Calculated properties

Task: estimate the r2SCAN-D4//ωB97X-D3(BJ) result for gaseous MoCl2F2 (remark: the singlet is spin-contaminated, so the true gap may be twice this).
Answer: relative energy of the singlet (triplet taken as zero) 43.8 kJ/mol

Task: estimate the DD-PBE0 on HSE06 geometries result for substitutional W on the Zr site (W_Zr) in baddeleyite (ZrO2) (charge 0, spin 1, about C1 symmetry, nucleus: O with 3 Zr at 2.17 to 2.28 Å and 1 W at 2.20 Å, 2.2 Å from the atom with the most spin).
Answer: Fermi contact hyperfine coupling a_iso of ¹⁷O 0.77 MHz, anisotropic part b of the ¹⁷O hyperfine interaction (A∥ = a_iso + 2b) 1.82 MHz, ¹⁷O nuclear quadrupole coupling e²Qq/h -1.63 MHz and Voronoi atomic spin population ρ 0.038 electrons

Task: estimate the DFT-r2SCAN result for Cd on Ga's site at the threading edge (a-type) dislocation in GaN (P63mc) (Burgers vector 1/3⟨11-20⟩, line along [0001], glide plane (1-100), core structure: 5/7 ring, one defect per 10.4 Å of line) (remark: this method missed its lab check in Si).
Answer: E_bind to the dislocation, positive when bound, EF at 51% of Eg from the valence band maximum, q_core = 0 and q_bulk = -1 1.47 eV, defect–dislocation interaction energy at defect charge q = 0, with attraction counted as positive 2.47 eV and defect–dislocation interaction energy at defect charge q = -1, with attraction counted as positive 1.40 eV

Q: What does B3LYP-D4/C-PCM give for intermediate 1 in the scission of the Al-P bond of AlP (cluster model AlCl2(H2O)-PH2) by HF in an aqueous medium (3 further explicit waters, etchant at 1 mol/L, a path on which the metal first binds the new group; at this point: with the bond whole and no new group other than water on the metal)?
A: The interatomic distance r(Al-P) for the bond to the departing group is 2.556 Å.

Task: estimate the HISS result for a Si dangling bond (backed by three Si, a centre of the Pb family) near the interface of Si4O5N2/Si(001) (0.9 Å into the Si from interface 1, total charge -1, reaction: Si-H → bare Si + H in a nearby bond) (remark: one path at one site in one model; an end point may not be fully relaxed; the path dips below its end; the products have a lower arrangement; the same calculation in HSE06 missed its lab check).
Answer: energy of the final state relative to the neutral passivated site alone and an electron at the conduction edge of Si 2.61 eV

Task: estimate the DFT (LDA) result for S-substituted polar orthorhombic ZrO2 (Pca2_1) with S on 1.56% of the anion sites (Pbcm-mediated uniform switching, O displaced through the metal planes, Zr32O63S supercell, no external stress) (remark: not checked against measurements).
Answer: ferroelectric switching barrier 115.2 meV per formula unit, E_reversed − E_initial (dopants fixed in place) 0.1 meV per formula unit and spontaneous polarisation along c, taken as half the switched charge 62.8 μC/cm2

Task: estimate the DFT-HSE06 result for a Ga vacancy near the Al2O3/As-terminated In0.5Ga0.5As(001) interface (distance 8.4 Å into In0.5Ga0.5As from interface 2, As-terminated (001) lower face of In0.5Ga0.5As meeting Al2O3, site coordinated by 4 As) (remark: one site in one model; the defect moves or rebonds away from this site; this method missed its lab check).
Answer: effective Hubbard correlation energy U of the defect at charge -1 -0.53 eV

Q: What does DFT-r2SCAN give for an excess Ga atom in non-crystalline TiN (optimized from starting points in the largest free-volume pockets, avg. over sites) (remark: a learned potential made the glass)?
A: The Bader charge of Ga at the transition state of the easiest hop is -0.12 e, the VB(Ga) at the TS of the lowest-Ea hop is 16.4 Å³, the μ(Ga) at the saddle point, lowest-barrier hop is 0 Bohr magnetons and the nearest-neighbour distance of Ga at the saddle point of the lowest-barrier hop is 2.12 Å.

Q: What does DFT-r2SCAN give for an O atom (bonded to 3 Ga and 1 Zn; 3.29 Å from the defect) at interstitial H (charge +1; as a hydroxyl; nearest metals Ga at 2.3 Å, Zn at 2.4 Å, Zn at 2.4 Å, Ga at 2.7 Å and Ga at 3.0 Å) in In-Ga-Zn oxide (amorphous, 1:4:1 metal atomic ratio) (remark: not checked against measurements; a learned potential made the glass; without the cell's charged background, about 0.2 eV higher per unit of positive charge; with the core hole its sign may differ)?
A: The initial-state O 1s binding energy relative to the average for oxygen in the defect-free film is 0.51 eV and the initial-state O 1s core-level binding energy shift relative to the same atom in the defect-free structure is 0.11 eV.

Q: What does r2SCAN+rVV10//rev-vdW-DF2 give for the reaction Ru(dmpd)2* → Ru(dmpd)* + dmpd* on Ru(0001) precovered with 1.3 dmpd per nm² (1.59 nm² cell, dmpd: 2,4-dimethylpentadienyl) (remark: the same calculation in rev-vdW-DF2 missed its lab check on clean surfaces' barriers; any barrier to entering the layer is left out; the saddle is mainly another motion than the bond's breaking)?
A: The Ea,app (from the gas-phase reactant) is -0.20 eV.

Task: estimate the DFT-r2SCAN result for a Zn atom (bonded to 3 O; to 4 O without the defect; 1.63 Å from the defect) at an O vacancy with one H 3.9 Å away (charge -1; as H on metal; the missing O was bonded to 4 Zn; the metals nearest to the vacant site are Zn at 1.6 Å, Zn at 1.8 Å, Zn at 1.9 Å, Zn at 2.1 Å and Zn at 2.9 Å) in amorphous Ga-Zn oxide (Ga:Zn = 1:2) (remark: such values missed their lab check; a learned potential made the glass; it may ionize in a larger cell; metals trap two of the electrons, and in HSE06 such forms are almost never as stable as charge +1).
Answer: ⁶⁷Zn NMR quadrupolar coupling parameter C_Q -14.1 MHz and EFG tensor asymmetry 0.74

Task: estimate the DFT-HSE06 result for substitutional Ta on the Hf site (Ta_Hf) in HfZrO4 (Pc, monoclinic) (total magnetic moment 0 μB for q = -3 and 1 μB for q = -4).
Answer: mass-weighted structural difference ΔQ = (Σ mi ΔR_i²)^½ between charge states -3 and -4 7.53 amu^½ Å and maximum displacement of any atom between the q = -3 and q = -4 geometries 0.40 Å